Simulation summary

Compound, Symmetry, System, Functional, Remark, Result
gallium phosphide (GaP), F-43m, "Ga-site Al at the (111) ISF, charge q = 0, vs. the same site in the bulk crystal", HSE06 on r2SCAN geometries (VASP), not checked against measurements, "E_site at d = 0.4 Å from the fault center (cation-face side, hexagonal layer) -0.008 eV; relative energy of the site in a hexagonally stacked layer 2.8 Å from the fault centre towards the anion-terminated face -0.002 eV"
"the aqueous cleavage of the Sn-O bond of Sn(OH)3-OGa(OH)2(H2O) (a cluster model of an oxide of In, Ga, Zn or Sn, such as IGZO or ITO) by F⁻", -, "3 further explicit waters, etchant at 1 mol/L, a path on which the metal first binds the new group", B3LYP-D4/C-PCM, "this method missed its lab check; the metal has fewer neighbors than in many solids, so may react far more easily than its film; the metal may hold too few waters; ωB97M-V's barriers on metals are below measured ones; forms with a further bridge, which can be much lower, were left out", Gibbs free energy at 25 °C of the upper point relative to the lower point (points taken from the ωB97M-V barrier) 45.5 kJ mol⁻¹
free pair of neutral manganese and copper atoms, -, "head-on approach along the lowest potential curve found, at the stated c.m. energy", scalar-relativistic Hartree-Fock, not checked against measurements, classical turning point at 1000 eV 0.523 Å; classical turning point at 3000 eV 0.3699 Å
"(Mg, Ti)-codoped w-GaN with Mg on 8.33% and Ti on 8.33% of cation sites", -, "(0001) thin film under -2% biaxial strain, one quasirandom Ga40Mg4Ti4N48 supercell", r2SCAN+rVV10, -, mass per unit volume 5.803 g/cc; effective polar phonon frequency perpendicular to the c axis 573 1/cm; effective polar phonon frequency parallel to c 533 1/cm
surface reaction SiHN(CH3)2(a) → SiN(CH3)2(a) + H(a) on the Si termination of HfSi(210) (unit cell axes b < c < a), -, -, harmonic transition-state theory on rev-vdW-DF2, this method missed its lab check on barriers, "log10 k_fwd (s⁻¹) at 200 °C 7.8; log10 k_fwd (s⁻¹) at 300 °C 8.8; log10 k_fwd (s⁻¹) at 400 °C 9.5; 300 °C reverse rate constant per site at unit coverages, log10(k/s⁻¹) 10.5"
gas-phase dissociative ionization e⁻ + Htfac → CH3C(O)CHC(CF2)OH + F⁺ + 2 e⁻, -, parent molecule: trifluoroacetylacetone (enol), ωB97M-V//ωB97X-D3(BJ), -, minimum energy thermochemically required for the reaction at 0 K 22.34 eV
reduced-density amorphous InGaZnO4 (ρ = 5.53 g cm⁻³), -, "O atom (bonded to 1 In, 2 Ga and 1 Zn; 3.81 Å from the defect) at interstitial H (charge +1; as a hydroxyl; nearest metals Ga at 2.3 Å, Zn at 2.6 Å, Zn at 2.7 Å, Ga at 2.9 Å and In at 3.1 Å)", LAK on r2SCAN geometries, "such values missed their lab check; a learned potential made the glass; the sign means little, as η is near 1", ¹⁷O C_Q -2.29 MHz
Si30B8O72 model of borosilicate glass with four B for every 15 Si, -, "reaction Si-O + H2O → Si-OH + H-O of one molecule with one Si-O bond, one bond chosen as representative, 1.63 Å long, coordination 4 O at the attacked Si and 2 Si at the leaving O, angle at that O 124°", PBE0-D3(BJ) on r2SCAN+rVV10 geometries, the same calculation in r2SCAN+rVV10 missed its lab check on reaction energies; the glass is a bond-switching model, energy of the product minus that of the free molecule plus the empty glass 0.31 eV
free pair of neutral tin and cesium atoms, -, "lowest-energy state found, with respect to the isolated atoms", scalar-relativistic r2SCAN, not checked against measurements, potential energy of interaction with the atoms 0.8 Å apart 776.0 eV; potential energy of interaction with the atoms 0.9 Å apart 495.0 eV; potential energy of interaction with the atoms 1 Å apart 318.1 eV; potential energy of interaction with the atoms 1.1 Å apart 209.1 eV; potential energy of interaction with the atoms 1.2 Å apart 141.3 eV; potential energy of interaction with the atoms 1.3 Å apart 97.80 eV
bixbyite indium oxide, -, "pair made of a Si-on-In substitution and an O self-interstitial, charge 0, spin 1/2, on the In site with 6 O at a mean 2.19 Å, about C1 symmetry, nucleus: In with 7 O at 2.09 to 2.47 Å, 2.09 Å from the atom with the most spin", DD-PBE0 on HSE06 geometries, this charge is never the stable one; the isotropic part lacks core polarization, A_iso(¹¹⁵In) -82.3 MHz; anisotropic ¹¹⁵In hyperfine interaction constant b (A∥ = a + 2b) -1.68 MHz
gaseous RuH, -, name: ruthenium monohydride, CCSD(T)//ωB97X-D3(BJ), not checked against measurements; a ground state's spin is unsure, adiabatic IP 8.15 eV
α-cristobalite SiO2(101) with 4.9 single silanols per nm², -, "reaction O-SiMe3* + O3 → O-SiMe2(OOOMe)* (oxidant's insertion; following O-H* + SiMe3(NMe2) → O-SiMe3* + HNMe2; the grafted Si is bonded to one O of the surface), 1.63 nm² cell", r2SCAN+rVV10, not checked against measurements; one determinant describes ozone poorly, "activation barrier from the adsorbed state 0.98 eV; energy of the transition state above the separated reactants 0.61 eV; backward reaction barrier 3.76 eV; overall reaction barrier, maximum energy rise from any state to a subsequent state 0.98 eV"
O2 molecule at an interstitial site in amorphous InGaZnO with an In:Ga:Zn ratio of 1:4:1, -, "site: beside a void, form at q = 0: triplet O2, metal bonds: none on the first O, In at 2.62 Å on the second O", HSE06, "a learned potential made the glass; not checked against measurements, and a related check on crystals missed; one site in one model; includes a lasting rearrangement of the glass", (0/2-) transition level below the conduction band 1.06 eV; (0/-) acceptor level below the conduction band 1.28 eV
"amorphous mixed oxide of indium, gallium and zinc in the atomic proportions 3:2:1", -, "O atom (bonded to 3 In; to 3 In and 1 Zn without the defect; 2.42 Å from the defect) at an O vacancy (charge +2; the missing O was bonded to 4 In; nearest metals In at 2.4 Å, In at 2.6 Å, In at 2.6 Å, In at 2.7 Å and Ga at 3.8 Å)", HSE06 on r2SCAN geometries, such values missed their lab check; a learned potential made the glass, ¹⁷O C_Q 5.60 MHz
Ti(C2H4)Br3* → TiBr3* + C2H4* reaction on aluminum-terminated γ-TiAl(110), -, -, RPBE//rev-vdW-DF2, the top lies below the separated reactants or products, energy barrier for the surface reaction from the adsorbed initial state 0.50 eV
polar orthorhombic (Pca21) HfO2 with Y on 6.25% of the cation sites and compensating vacancies on 1.56% of the O sites, -, "stress-free, one quasi-random Hf30Y2O63 cell, lowest unconstrained path found for polarization reversal in 32 formula units", r2SCAN+rVV10, not checked against measurements, ferroelectric switching barrier 51.2 meV per formula unit
O-loss channel forming CH2⁻ in DEA to gaseous HCHO, -, -, PBE0-D3(BJ)//ωB97X-D3(BJ), not checked against measurements, minimum energy thermochemically required for the reaction at 0 K 6.94 eV
free pair of neutral phosphorus and iridium atoms, -, "lowest-energy state found, with respect to the isolated atoms", scalar-relativistic LDA, "not checked against measurements; lacks spin-orbit coupling, which matters here", potential energy of interaction with the atoms 1.5 Å apart 2.786 eV; potential energy of interaction with the atoms 1.6 Å apart -1.815 eV; potential energy of interaction with the atoms 1.8 Å apart -5.918 eV; potential energy of interaction with the atoms 2 Å apart -6.517 eV
an interstitial H2 molecule in amorphous In-Ga-Zn oxide (In:Ga:Zn = 5:1:6), -, mean over sites beside voids, HSE06 + transition-state theory with r2SCAN prefactors, a learned potential made the glass; not checked against measurements, "log10 rate of the lowest-barrier H2 diffusion hop, in s⁻¹, charge state 0, T = 100 °C -1.1; log10 rate of the lowest-barrier H2 diffusion hop, in s⁻¹, charge state 0, T = 250 °C 2.9; log10 rate of the lowest-barrier H2 diffusion hop, in s⁻¹, charge state 0, T = 400 °C 5.0"
the gas-phase dissociative electron attachment e⁻ + CH3CF=CH2 → CH3CCH2⁻ + F, -, parent molecule: 2-fluoropropene, ωB97M-V//ωB97X-D3(BJ), not checked against measurements, minimum energy thermochemically required for the reaction at 0 K 4.73 eV
Σ3 [1-10] asymmetric tilt grain boundary joining the (11-1) and (-1-15) planes in rocksalt HfN, -, -, RPBE, not checked against measurements, work of separation into two free surfaces 2.21 J/m2
gaseous CH3C(CH3)2CH3, -, -, PBE0-D3(BJ), -, R(C-H) 1.09 Å; C-C distance 1.53 Å
the reaction Mo(acac)* + H* → Mo* + Hacac* on Mo(321), -, "Hacac: acetylacetone (enol), acac: acetylacetonate", harmonic transition-state theory on RPBE//rev-vdW-DF2, "a much lower path may exist; only an estimate, as no saddle converged", "log10 of the forward rate constant in site⁻¹ s⁻¹ at 200 °C and unit coverages -6.4; log10 of the forward rate constant in site⁻¹ s⁻¹ at 300 °C and unit coverages -2.7; log10 of the forward rate constant in site⁻¹ s⁻¹ at 400 °C and unit coverages -0.2; 300 °C reverse rate constant per site at unit coverages, log10(k/s⁻¹) 5.1"
W solute at the coincidence interface between Ru(0001) and Ti(0001), -, "substituting on the most open Ru site, one solute atom per 1.01 nm², matched at 16:13 surface cells, rotated by 13.9°, Ti strained by 2.2% and 2.2%", r2SCAN, "not checked against measurements; an idealized interface, with no sites tried inside the Ti", E_seg vs. substitutional solute in bulk Ru (E_seg < 0: segregation favored) 0.55 eV